Calculated properties

When orthorhombic TiHfSi2 [Cmmm] is calculated with PET-OMAD-S (machine-learned potential), the formation enthalpy is -0.5 eV atom⁻¹.
We ran PBEsol on monoclinic NiPt3Ge2Si2 [Pm] (-4.5% biaxial strain in the (001) plane) and found that its volume per atom is 14 Å^3/atom.
When AuIn [Cmmm] (at 4.5 GPa) is calculated with PBE, the D(E) averaged from about 0.2 eV below to about 0.2 eV above E_F is 0.262 states/eV per atom and the ⟨v_F⟩ is 13.24 10⁵ m/s.
When SnPtS4 [C2/m] is calculated with PET-MAD-S 1.6+D3(BJ) (machine-learned potential), the bulk modulus B is 44 GPa.